PW6B95-D3(BJ)//ωB97X-D3(BJ) predicts that the gas-phase reaction HCl + Si(NH2)4 → NH3 + SiCl(NH2)3 (second reactant: a molecular model of an amino group; surface modeled: silicon nitride) (remark: not checked against measurements) has a TS enthalpy at 298 K relative to separated reactants (singlet pathway, step 1 of 2) of -40.0 kJ/mol. optB88-vdW//r2SCAN+rVV10 gives the reaction O-[C4H12NSi]* + Hf(NMe2)4 → O-Hf(NMe2)3* + [C4H12NSi]NMe2 (Hf(NMe2)4 = tetrakis(dimethylamido)hafnium) at a full inhibitor layer of bis(dimethylamino)dimethylsilane (bound by SiMe2(NMe2)2 + H* → SiC4H12N* + C2H7N; 3.1 per nm²), less one molecule per cell, on amorphous Ta2O5 with 4.7 OH/nm² (1.27 nm² supercell) (remark: not checked against measurements; from a constrained structure, not a true saddle; one patch of a glass that a learned potential made; other bonds change too; the slab has a lower form; the true top may be higher) a TS energy relative to separated reactants of 0.32 eV and an ETS − EIS, with the adsorbed state as initial state (IS) of 1.44 eV. r2SCAN+rVV10 predicts that CdZrO3 with the defect pyrochlore structure (at equilibrium lattice parameters) (remark: not checked against measurements; the defect-pyrochlore cell is probably only metastable; the defect-pyrochlore cell's phonons weren't tested) has an excess energy over the perovskite form of 1873.9 meV per formula unit. RPBE//rev-vdW-DF2 predicts that CHC/θ-CuAl2(001) (Al termination, O precoverage 13.7 nm⁻²) (surface cell area 1.46 nm²) (remark: the same calculation in rev-vdW-DF2 missed its lab check on clean surfaces; the surface itself rearranges; the layer rearranges into a lower form than its reference; the layer has a lower arrangement that the search missed; may include a further rebuilding of the surface) has a formation energy relative to CH4(g) and H2(g) of 3.55 eV and an adsorption energy relative to that on the clean surface (positive = destabilized) of -0.18 eV. HSE06 on r2SCAN+rVV10 geometries gives non-polar orthorhombic (Pbcn) HfO2 with Ge on 25% of the cation sites (stress-free, one quasi-random Hf24Ge8O64 cell) (remark: not checked against measurements; the monoclinic phase is strongly distorted) an energy referenced to the monoclinic P2_1/c phase of -7.0 meV per formula unit. r2SCAN+rVV10//rev-vdW-DF2 predicts that the conversion of surface-bound MoOF4 and SiH3 into surface-bound MoOF3 and SiH3F on Mo(110) (remark: the same calculation in rev-vdW-DF2 missed its lab check) has a transition-state energy relative to the separately adsorbed reactants of 0.43 eV. harmonic transition-state theory on rev-vdW-DF2 gives Rh(cyclo-CCHCHCHCH)(CO)2* → Rh(CO)2* + cyclo-CCHCHCHCH* on Rh(111) (remark: this method missed its lab check on barriers; the saddle has no imaginary mode on a rigid slab) a log10 kb (s⁻¹ per site, unit coverages) at 300 °C of 12.4. r2SCAN+rVV10 gives NH3/SiO2 (single molecule on a pristine free-standing hexagonal bilayer) (at the physisorption minimum) a largest atomic shift in the 2D host lattice of 0.02 Å and a total spin moment Ms of 0.00 μ_B. rev-vdW-DF2//r2SCAN+rVV10 gives the reaction PH2(tBu) → PH(tBu)* + H* (PH2(tBu) = (tert-butyl)phosphine) on pristine Si0.5Ge0.5(100) with tilted dimers in a p(2×2) arrangement (1.22 nm² supercell) (remark: not checked against measurements; one random arrangement of the alloy) a ΔE, separated reactants → adsorbed products of -1.64 eV. r2SCAN+rVV10 gives the reaction Si-O + H2O → Si-OH + H-O of one molecule with one Si-O bond in Si32C16O48H32 supercell representing OSG (SiCOH) with one CH2 bridge per three oxygen bridges (TS structure for a 1.63 Å scissile bond chosen as representative, where the attacked silicon has 4 O ligands and the leaving oxygen binds 2 Si at 144° to the bond) (remark: the glass is a bond-switching model) a q_Bader(attacked Si) of 3.26 e, a partial charge (Bader) on the leaving O of -1.53 e, an atoms-in-molecules (AIM) net charge of the molecule's oxygen of -1.44 e and a q_Bader(transferred H) of 0.67 e. PBEsol on r2SCAN+rVV10 geometries predicts that N-doped anatase TiO2 with 1 N on the O sublattice and 1 H at interstitial sites per 16 f.u. (lowest-energy config. found, stress = 0, SG Pm, ideal anatase axes a ≤ b) (remark: not checked against measurements) has an average a-axis dynamical effective charge of titanium of 6.53 e, an average Z*bb(Ti) of 6.49 e, a mean Ti Born charge Z* parallel to the c axis of 5.68 e, an average a-axis dynamical effective charge of oxygen of -3.34 e, an average Z*bb(O) of -3.20 e and a mean O Born charge Z* parallel to the c axis of -2.86 e. r2SCAN predicts that substitutional Fe on the Al site at the (111) intrinsic stacking fault in AlN in #216 (q = 0) has a Bader charge of Fe at the site nearest the fault plane of 1.52 e, a nearest-neighbor distance of Fe on the site nearest the fault plane of 1.948 Å, a Q_Bader(Fe), far from the fault of 1.50 e, a shortest bond length of Fe in the bulk-like region away from the fault of 1.955 Å and a relaxation volume far from the fault of 2.3 Å3. r2SCAN+rVV10 gives Y–Ce co-doped polar o-phase HfO2 (Pca2_1) with Y on 12.5% and Ce on 6.25% of cation sites, compensated by vacancies on 3.12% of O sites (zero stress, one Hf26Y4Ce2O62 SQS supercell, coherent switching, oxygen moving across the cation planes, Pbcm pathway) (remark: this method missed its lab check; the polar phase is strongly distorted; real films switch at far lower fields) a forward intrinsic coercive field (maximum-slope estimate from the switching path) of 28.2 MV/cm and an intrinsic coercive field for backward switching, from the steepest slope of the energy path of 25.9 MV/cm. scalar-relativistic CCSD(T) predicts that an isolated pair of neutral Rh and Ta atoms (lowest electronic state found, classical scattering by the repulsive part of the potential, by centre-of-mass energy) (remark: not checked against measurements; less sure, as one determinant describes the pair poorly) has a σMT(E = 100 eV) of 4.69 Å², a σMT(E = 300 eV) of 3.21 Å², a σMT(E = 1000 eV) of 1.93 Å² and a σMT(E = 3000 eV) of 1.09 Å². rev-vdW-DF2 predicts that CO adsorbed on Ru(0001) precovered with 4.9 I per nm² (1.02 nm² cell) has a Bader charge on the adsorbate (net) of -0.29 e, an adsorption-induced work function shift Δφ of 0.19 eV and a highest-frequency harmonic mode of the adsorbate of 1907 1/cm. B2GP-PLYP-D3(BJ)//ωB97X-D3(BJ) gives gaseous Cu(acac)(NH3) (name: (acetylacetonato)(ammine)copper) (remark: not checked against measurements; the ion is at best metastable; a dipole-bound anion wouldn't show in this basis) an EA (adiabatic, anion made up of loosely associated fragments) of -0.71 eV. HSE06 gives H interstitial near the Si(001) interface with Si3N4 (bonded to 2 Si (charge +1) or 1 Si (charge -1), 1.6 Å into Si from interface 2) (remark: one site in one model; one charge is only metastable; this method missed its lab check; includes rebonding) a vertical (Franck–Condon) transition level from charge state 0 to +1, above EV of Si of 0.46 eV, a Franck-Condon shift in the final state of the 0 → +1 charge transition of 0.78 eV and a ΔQ = (Σ mi ΔR_i²)^½ between charge states +1 and 0 of 2.4 amu^½ Å. r2SCAN+rVV10 predicts that one CO molecule in non-crystalline SiCN hydrogenated to 39 at.% H (cell formula Si36N22C28H54) (most favorable site in one cell, center to nearest glass atom 2.78 Å before insertion, shortest contact after insertion 2.69 Å for C–H, no thermal motion) (remark: the glass is a bond-switching model; for the intact gas, which may also react with the glass) has an overall charge on the molecule by Bader partitioning of -0.02 e, a separation of the bonded atoms in the molecule of 1.136 Å, a maximum atomic displacement of the glass of 0.10 Å and a host strain energy of 0.01 eV. rev-vdW-DF2 predicts that P on Se's site in free-standing monolayer 1T-SnSe2 (remark: one charge is never the lowest in HSE06 (negative U); such values missed their lab check) has a (0/-1) level relative to the valence band maximum of 0.36 eV, a (0/-1) level's depth below the conduction band minimum of 0.35 eV and a charge-state transition energy E(0/-1) on the absolute vacuum scale of -5.82 eV. CCSD(T)//ωB97X-D3(BJ) gives the gas-phase dissociation NiCpH → NiH + Cp (remark: not checked against measurements) a bond strength (BDE, 0 K) of 3.15 eV. PBEsol gives the polar Pca2₁ phase of Hf0.5Zr0.5O2 with 6.25 cat.% Sc and compensating vacancies on 1.56% of O sites (single-domain (111) epitaxial film at -2% in-plane biaxial strain, single Hf15Zr15Sc2O63 SQS, 1 ∥ long axis, 3 ∥ polarization defined relative to the fluorite phase) (remark: not checked against measurements) an elastic stiffness C11 of 405 GPa, an elastic stiffness C22 of 391 GPa, an elastic stiffness C33 of 385 GPa, an elastic stiffness C23 of 139 GPa, an elastic stiffness C13 of 138 GPa and an elastic stiffness C12 of 176 GPa. optB88-vdW on rev-vdW-DF2 geometries gives an ordered monolayer of the phosphonic acid C12H27O3P (R-PO(OH)2 → RPO3H* + ½ H2, R = dodecyl) on bare Cu(111) substrate (remark: this kind of calculation missed its lab check) a most favourable monolayer density in terms of energy per molecule (of 3.64, 4.55 and 5.21) of 4.55 molecules/nm². RPBE//rev-vdW-DF2 gives AlH2(N(CH3)2)(ads) → AlH2(ads) + N(CH3)2(ads) on RhAl(110) (Al/Rh-terminated) (remark: this method puts whole depositions too far uphill) a ΔE of reaction with adsorbates at infinite separation of 1.15 eV. r2SCAN on HSE06 geometries predicts that Cr_Si in beta-Si3N4 (charge -1, spin 3/2, about Cs symmetry, nucleus: Cr with 4 N at 1.89 to 1.91 Å, part of the defect and with the most spin) (remark: not checked against measurements; the sign means little, as η is near 1) has a ⁵³Cr quadrupole coupling constant of 31.0 MHz. r2SCAN predicts that an In atom (bonded to 5 O; 3.50 Å from the defect) at an O vacancy (charge +2; the missing O was bonded to 2 In and 1 Zn; nearest metals Zn at 2.0 Å, In at 2.4 Å, In at 2.5 Å, In at 3.4 Å and In at 3.5 Å) in amorphous In-Ga-Zn oxide (In:Ga:Zn = 5:1:3) (remark: such values missed their lab check, which had only other elements; a learned potential made the glass) has a ¹¹⁵In C_Q of -299 MHz and a quadrupolar asymmetry of 0.31. r2SCAN gives slip by 1/6[11-2] on (111) in GaAs in F-43m (in the glide set, with 10×10²⁰ free holes per cm³) (remark: not checked against measurements) an unstable stacking fault energy γ_usf with relaxation only normal to the slip plane of 1062 mJ/m², a fractional slip displacement at the energy maximum, relaxed only along the plane normal of 0.5, an ideal shear strength (atoms relaxed only normal to the slip plane) of 14.97 GPa and a generalized stacking fault energy (GSFE) at the end of the slip path, relaxed only normal to the fault plane of 50.4 mJ/m². RPBE + harmonic transition-state theory predicts that diffusion of interstitial boron in Co in #225 (FM) (remark: this method missed its lab check on diffusivities) has a log10 of the diffusion coefficient in m²/s at 100 °C of -24.2, a log10 of the diffusion coefficient in m²/s at 400 °C of -16.0, a log10 of the diffusion coefficient in m²/s at 800 °C of -12.1, a diffusion Ea (local Arrhenius slope, 400 °C) of 1.38 eV and a log10 of the diffusion pre-exponential factor D0 (m²/s) at 400 °C of -5.7. HSE06 ΔSCF on r2SCAN+rVV10 geometries gives a Hf atom (in Cl3Hf; bonded to 3 Cl, and to 3 O of the surface) of the adsorbed product of the step O-H* + HfCl4 → O-HfCl3* + HCl on hydroxylated MgO(111), with 13.1 bridging OH per nm² (coverage 1.09 per nm²) (remark: not checked against measurements; the product may have lower forms; less sure for a transition metal in a compound) a hafnium 4f7/2 core-electron binding energy shift (ΔCEBE) from Hf bonded to 4 Cl in gaseous HfCl4 of -4.89 eV. ωB97X-D3(BJ) predicts that gaseous SiCl(OH)⁻ (doublet, anion of: chloro(hydroxo)silicon) has a harmonic wave number ν̃ of vibration 1 of 6 in order of increasing energy of 116 1/cm, a harmonic wave number ν̃ of vibration 2 of 6 in order of increasing energy of 246 1/cm, a harmonic wave number ν̃ of vibration 3 of 6 in order of increasing energy of 332 1/cm, a harmonic wave number ν̃ of vibration 4 of 6 in order of increasing energy of 718 1/cm, a harmonic wave number ν̃ of vibration 5 of 6 in order of increasing energy of 855 1/cm and a harmonic wave number ν̃ of vibration 6 of 6 in order of increasing energy of 3886 1/cm. HSE06 gives an N dangling bond (backed by three Ga) near the interface of Al2SiO5 on GaN(0001) (1.1 Å into the GaN from interface 2, the N face, (000-1), of GaN against Al2SiO5, total charge +1, reaction: among the atoms of N-H + H on an anion, a step that breaks N-H, Al-O, O-H, O-Al, Al-O and Al-O and forms N-H, Al-O, O-Al, Al-O, O-Al and O-H) (remark: one path at one site in one model; an end point may not be fully relaxed; the path dips below its start; not checked against measurements) a ΔE = E_final − E_initial of -1.98 eV. RPBE predicts that D019 Al3Y in P63/mmc has a length of lattice vector a of 6.3497 Å and a lattice constant c of 4.6342 Å. As measured, it has a = 6.299, c = 4.584 Å (hexagonal, low-temperature). B2GP-PLYP-D3(BJ)//ωB97X-D3(BJ) gives the gas-phase dissociation (SiMe2O)3 → C6H17O3Si3 (SMILES [CH2][Si]1(C)O[Si](C)(C)O[Si](C)(C)O1) + H (parent molecule: hexamethylcyclotrisiloxane) (remark: not checked against measurements) a bond strength (BDE, 0 K) of 4.25 eV.